First-principles data

At the r2SCAN meta-GGA level, the wurtzite beryllium telluride(10-10) surface [P6_3mc] shows a semi-local DFT ionization potential (IP) of 5.33 eV and a CBM depth below vacuum (semi-local functional) of 2.76 eV.
According to r2SCAN+rVV10, the wurtzite magnesium telluride(10-10) surface (atoms: as cut) has a semi-local DFT ionization potential (IP) of 5.27 eV and a CBM depth below vacuum (semi-local functional) of 2.12 eV.
At the r2SCAN+rVV10 level, the Sn2Mg6NaK3O12(001) surface [C2/m] (remark: about 3.7 eV more on a face of like energy) shows a semi-local DFT ionization potential (IP) of 1.30 eV and a CBM depth below vacuum (semi-local functional) of -2.83 eV.
At the r2SCAN meta-GGA level, the HfGa3YCa2Si2O14(100) surface [C2] (atoms: as cut, against: SiC) shows a semi-local DFT ionization potential (IP) of 7.24 eV, a CBM depth below vacuum (semi-local functional) of 2.50 eV, a CBO relative to cubic SiC (no hybrid functional) of 1.99 eV, a hole injection barrier from cubic SiC (non-hybrid DFT) of 1.04 eV and a lowest energy barrier for electron or hole injection from cubic SiC at the semi-local level of 1.04 eV.
At the r2SCAN+rVV10 level, a (0001) slab of magnesium molybdate (MgMoO4) [R-3] shows a semi-local DFT ionization potential (IP) of 9.21 eV and a CBM depth below vacuum (semi-local functional) of 5.08 eV.